Simulation summary

Task: estimate the LAK on r2SCAN geometries result for an O atom (bonded to 1 In and 2 Ga; 3.27 Å from the defect) at an O vacancy holding one H (charge +1; as H on metal; the missing O was bonded to 1 In and 2 Ga; nearest metals Ga at 1.8 Å, In at 2.0 Å, Ga at 2.7 Å, Zn at 3.2 Å and In at 3.3 Å) in amorphous In-Ga-Zn oxide (In:Ga:Zn = 2:1:1) (remark: such values missed their lab check; a learned potential made the glass; the sign means little, as η is near 1).
Answer: quadrupole coupling C_Q of ¹⁷O -4.78 MHz